[HISS] an N dangling bond (backed by two Si) near the interface of Si3N4 on GaN(1-100), 3.4 Å into the amorphous Si3N4 from interface 2, total charge 0, reaction: N• + H2 → N-H + H (remark: one path at one site in one model; the released atom ends up bonded, not free; more than one step, with one saddle converged; not checked against measurements): forward barrier = 0.21 eV